Simulation summary

Li2MgSnGe2 (space group R3m) was studied in GGA-PBE, where its mean density of states in a window of roughly ±0.2 eV centred on EF equals 0.162 states/eV per atom. Within GGA-PBEsol, the (10-10) C14 SrMg2 surface (space group P63/mmc) (5.6 Å thick) is found to have a mean density of states in a window of roughly ±0.2 eV centred on EF of 0.862 states/eV per atom. The (100) surface of FeB-type TiSi (space group Pnma) (13.1 Å film) was studied in GGA-PBEsol, where its mean density of states in a window of roughly ±0.2 eV centred on EF equals 0.556 states/eV per atom. Within GGA-PBEsol, the (110) Cu4Zn surface (space group I4/m) (12.3 Å thick) is found to have a mean density of states in a window of roughly ±0.2 eV centred on EF of 0.321 states/eV per atom. Within PBEsol+D3(BJ), the (10-10) surface of InAlAs2 (space group P-3m1) (10.0 Å film) is found to have a mean density of states in a window of roughly ±0.2 eV centred on EF of 0.469 states/eV per atom. WVO4 (space group Cmmm) was studied in RPBE, where its mean density of states in a window of roughly ±0.2 eV centred on EF equals 0.405 states/eV per atom, its spin polarization around the Fermi energy equals 72.79 % and its largest atomic spin magnetic moment equals 1.710 μ_B. Within PBE+rVV10L, the (100) E-phase TiNiSi surface (12.3 Å thick) is found to have a mean density of states in a window of roughly ±0.2 eV centred on EF of 0.607 states/eV per atom. the (100) In5P3Bi2 surface (space group I-4m2) (6.6 Å thick) was studied in GGA-PBEsol, where its mean density of states in a window of roughly ±0.2 eV centred on EF equals 0.171 states/eV per atom. The (010) surface of AgCuS2 (space group P21/c) (9.5 Å film) was studied in GGA-PBEsol, where its mean density of states in a window of roughly ±0.2 eV centred on EF equals 0.685 states/eV per atom. Within r²SCAN, a (111)-oriented surface of nickel disilicide (NiSi2) (space group Fm-3m) (12.4 Å thick) is found to have a mean density of states in a window of roughly ±0.2 eV centred on EF of 0.268 states/eV per atom. the (001) face-centered cubic palladium surface (3.9 Å thick) was studied in GGA-PBE, where its mean density of states in a window of roughly ±0.2 eV centred on EF equals 2.179 states/eV per atom. the (100) LaIrSi3 surface (space group I4mm) (4.3 Å thick) was studied in PBEsol+SOC, where its mean density of states in a window of roughly ±0.2 eV centred on EF equals 0.658 states/eV per atom. Within GGA-PBEsol, the (110) fcc copper surface (7.6 Å thick) is found to have a mean density of states in a window of roughly ±0.2 eV centred on EF of 0.344 states/eV per atom. the (010) ordered W0.75Mo0.25 surface (space group Immm) (4.5 Å thick) was studied in GGA-PBEsol, where its mean density of states in a window of roughly ±0.2 eV centred on EF equals 0.959 states/eV per atom. A sheet of NbWS4 (space group Cm) (2-layer) was studied in r²SCAN+rVV10+SOC, where its mean density of states in a window of roughly ±0.2 eV centred on EF equals 0.422 states/eV per atom. Within GGA-PBE, the (010) MnRuP2 surface (space group Pmc21) (12.2 Å thick) is found to have a mean density of states in a window of roughly ±0.2 eV centred on EF of 0.611 states/eV per atom, a spin polarization around the Fermi energy of -21.34 % and a largest atomic spin magnetic moment of 1.131 μ_B. Within GGA-PBEsol, a (111) film of Ag3Au (~9 Å thick, outermost Au replaced by Sb) (remark: doubtful) is found to have a mean density of states in a window of roughly ±0.2 eV centred on EF of 0.502 states/eV per atom. the (110) Mn2CoNi surface (space group P4/mmm) (6.1 Å thick) was studied in PW91, where its mean density of states in a window of roughly ±0.2 eV centred on EF equals 1.106 states/eV per atom, its spin polarization around the Fermi energy equals 24.02 % and its largest atomic spin magnetic moment equals 3.595 μ_B. the (001) marcasite iron ditelluride surface (9.7 Å thick) was studied in vdW-DF-cx (remark: doubtful), where its mean density of states in a window of roughly ±0.2 eV centred on EF equals 0.972 states/eV per atom. the (10-10) NbMo2 surface (space group P-3m1) (5.3 Å thick) was studied in GGA-PBEsol (remark: doubtful: the cells may differ in a second way, such as a distortion that only some of them made, so their differences needn't come from the stated change), where its mean density of states in a window of roughly ±0.2 eV centred on EF equals 1.144 states/eV per atom. A (110) film of titanium mononitride (TiN) (~8 Å thick, outermost Ti replaced by Ta) was studied in WC, where its mean density of states in a window of roughly ±0.2 eV centred on EF equals 0.573 states/eV per atom. A (10-10) film of BaTaS3 (~12 Å thick, outermost S replaced by Te) was studied in r²SCAN (remark: doubtful), where its mean density of states in a window of roughly ±0.2 eV centred on EF equals 0.211 states/eV per atom. Within GGA-PBE, the (110) fct iron platinum surface (11.4 Å thick) is found to have a mean density of states in a window of roughly ±0.2 eV centred on EF of 0.872 states/eV per atom and a largest atomic spin magnetic moment of 3.016 μ_B. Within r²SCAN, a sheet of Pb3Si2C3 (space group P3m1) (1 layer) is found to have a mean density of states in a window of roughly ±0.2 eV centred on EF of 0.200 states/eV per atom.